Simulation summary

IrNb3Te6 in P6322, no. 182 by DFT (r2SCAN) → field gradient Vzz (Ir) -6.22 ×10²¹ V/m², field gradient's asymmetry (Ir) 0.00, quadrupole coupling size (Ir) 123 MHz, highest NQR line (Ir) 61.4 MHz
MgAgAu in Imm2, no. 44, 197Au Mössbauer spectroscopy by DFT (r2SCAN) → quadrupole splitting (Au) -1.00 mm/s, field gradient Vzz (Au) -9.21 ×10²¹ V/m², field gradient's asymmetry (Au) 0.34
Ca2Ni15Cu2 in R-3m, no. 166 by r2SCAN + SOC → orbital moments (spins along c, Ca) -0.002 μB, orbital moments (spins along a, Ca) -0.001 μB
RbHgCl3 in C2/m, no. 12 by r2SCAN+rVV10 → field gradient Vzz (Hg) -25.8 ×10²¹ V/m², field gradient's asymmetry (Hg) 0.98
ZrTi2Rh3 in P4/mmm by DFT (r2SCAN) → universal anisotropy index 0.33
Y2Cu3AuGe4 in P-4m2, no. 115, 197Au Mössbauer spectroscopy by DFT (r2SCAN) → quadrupole splitting (Au) -0.51 mm/s, field gradient Vzz (Au) -4.85 ×10²¹ V/m², field gradient's asymmetry (Au) 0.00
LaIn2 in Imma, no. 74 by DFT (r2SCAN) → Curie temperature 96 K, mean field temperature 133 K, Curie Weiss temperature 133 K, spin wave stiffness 502 meV Å², exchange stiffness 0.91 pJ/m
ZnInGaO4 in R3m, K on Zn's site, in the growth that favours it most by r2SCAN with HSE06 band edges (remark: further charges may be stable) → formation energy with Fermi level in mid gap 3.04 eV